Task: estimate the PBE result for NbSi5C3Ge3 (No. 156) (+3.6% biaxial strain in the (0001) plane).
Answer: average volume per atom 16.8 Å^3/atom

Task: estimate the PBE result for layered lithium niobite (+0.5% biaxial strain in the (0001) plane).
Answer: strain energy 0.644 meV atom⁻¹ and average of the two in-plane principal stresses (tension taken as positive) 2.532 GPa

Q: What does PET-OMat-S (machine-learned potential) give for RuFe (No. 227) (remark: not the ground state)?
A: The isotropic shear modulus μ (Hill approximation) is 100.4 GPa, the Young's modulus (Voigt–Reuss–Hill average) is 243.3 GPa, the highest zone-center phonon frequency of the computed cell is 215.9 cm⁻¹, the E − E(R-3m ordering) is 0.401 meV atom⁻¹, the VRH Poisson's ratio is 0.211 and the polycrystalline longitudinal sound velocity is 5.214 km/s.

Task: estimate the HSE06@PBE result for 3R-molybdenum(IV) selenide (No. 160) (+2% biaxial strain in the (0001) plane).
Answer: calculated direct band gap 1.784 eV
In experiments on unstrained MoSe2 (P63/mmc), the smallest direct gap is 1.42 eV (bulk).